At the HSE level, vanadium-site Ta (Ta_V) (next to 6 Al and 6 V) in V₅Al₄ (space group I4/mmm) (1 in every 15 substituted) shows a DOS within ~0.4 eV of EF of 0.391 states/eV per atom. According to r2SCAN+SOC, N-site As (As_N) in Zr₂InN MAX phase (1 in every 8 substituted) has a DOS within ~0.4 eV of EF of 0.397 states/eV per atom. According to AM05, Si-site Bi (Bi_Si) (site 3 of 3) in beta′-Mg₉Si₅ (1 in every 10 substituted) has a DOS within ~0.4 eV of EF of 0.226 states/eV per atom. According to LDA, TaAu4 (space group C2/m) has a DOS within ~0.4 eV of EF of 0.668 states/eV per atom. According to HISS, Au5Ga2Ge2 (space group C2/m) has a DOS within ~0.4 eV of EF of 0.291 states/eV per atom. At the GGA-PBEsol level, Ti₄GeC₂P (space group P6̄m2) shows a DOS within ~0.4 eV of EF of 0.417 states/eV per atom. At the LDA (VWN) level, Cd substituting for Pd in V2Pd (space group Fd-3m) (1 in 8) shows a DOS within ~0.4 eV of EF of 0.967 states/eV per atom. At the MS2 level, a neutral As vacancy (V_As) in cubic Yb₄As₃ (supercell of 28 atoms) shows a DOS within ~0.4 eV of EF of 0.355 states/eV per atom. At the r²SCAN level, N-site O (O_N) (next to 3 Mo and 3 Ti) in TiMo₂RuN₄ (space group P3̄m1) (1 in every 16 substituted) (remark: doubtful: the cells may differ in a second way, such as a distortion that only some of them made, so their differences needn't come from the stated change) shows a DOS within ~0.4 eV of EF of 0.577 states/eV per atom. At the MGGAC level, Ca₄FeNi₂C₅ (space group C2/m) (remark: not the ground state) shows a DOS within ~0.4 eV of EF of 0.275 states/eV per atom, a spin polarization near the Fermi level of -23.51 % and a largest local magnetic moment (spin contribution) of 2.647 μB. At the WC level, Ti₆TaIn₅ (space group Cmmm) shows a DOS within ~0.4 eV of EF of 0.965 states/eV per atom. At the r²SCAN level, Sn₃SbBi₃ (space group P1̄) shows a DOS within ~0.4 eV of EF of 0.502 states/eV per atom. At the GGA-PBEsol level, L10 FeNi (space group P4/mmm) shows a DOS within ~0.4 eV of EF of 0.835 states/eV per atom, a spin polarization near the Fermi level of -23.79 %, a largest local magnetic moment (spin contribution) of 2.531 μB, a magnetocrystalline anisotropy energy E_MCA (positive favors an easy axis) of 0.040 meV atom⁻¹, a magnetocrystalline anisotropy constant K (K > 0 for an easy axis) of 0.589 MJ/m³ and an orbital contribution to the magnetic moment of the most magnetic element of 0.052 μB. Experimentally, Fe0.5Ni0.5 (alloy, Fm-3m) has an ordered moment of 2.54 μB (single crystal, for Fe, 300 K, disordered, neutron scattering). Experimentally, FeNi (L1_0, P4/mmm) has a magnetic anisotropy constant of 1.3 MJ/m³ (uniaxial Ku, partially ordered, order parameter 0.4). According to WC, Si-site Ge (Ge_Si) (4-fold site) in La₂Au₄GaSi₃ (space group P4̄m2) (1 in every 12 substituted) has a DOS within ~0.4 eV of EF of 0.366 states/eV per atom. At the HSEsol level, Sn substituting for Al (site 3 of 3) in Ag4Al3 (space group I4mm) (1 in 15) shows a DOS within ~0.4 eV of EF of 0.293 states/eV per atom. At the GGA-PBEsol level, Co substituting for Ir (site 1 of 2) in CrRuIr6 (space group P4/mmm) (1 in 24) shows a DOS within ~0.4 eV of EF of 0.977 states/eV per atom, a spin polarization near the Fermi level of 3.78 %, a M_tot per cell of 3.632 μB and a largest local magnetic moment (spin contribution) of 1.260 μB. According to HSE, a neutral Pd vacancy (V_Pd) in Mg₄Pd₃ (space group R3̄) (supercell of 28 atoms) (remark: doubtful) has a DOS within ~0.4 eV of EF of 0.329 states/eV per atom. At the r²SCAN level, In₂Al (space group C2/c) (remark: doubtful) shows a DOS within ~0.4 eV of EF of 0.395 states/eV per atom. According to r²SCAN, HfRh₃Ge₂ (space group P6₃/mmc) has a DOS within ~0.4 eV of EF of 0.301 states/eV per atom. According to r2SCAN+SOC, Ti-site Rh (Rh_Ti) in MoSi2-type Ti₂Pd (1 in every 18 substituted) has a DOS within ~0.4 eV of EF of 0.801 states/eV per atom. At the GGA-PBEsol level, Ni-site Pt (Pt_Ni) in Hf₃Fe₂Ni (space group P4/mmm) (1 in every 4 substituted) (remark: doubtful: the average over energy may be far from the value at the Fermi level itself, and can even change the other way) shows a DOS within ~0.4 eV of EF of 0.804 states/eV per atom. At the GGA-PBEsol level, Pt-site Si (Si_Pt) in Pt₃Al (space group Pm3̄m) (doped with 8.33% silicon) shows a DOS within ~0.4 eV of EF of 0.246 states/eV per atom. According to r2SCAN+SOC, CsCl-type IrAl has a DOS within ~0.4 eV of EF of 0.299 states/eV per atom. According to LDA, Y₃Cu₂Al (space group P4/mmm) has a DOS within ~0.4 eV of EF of 0.778 states/eV per atom.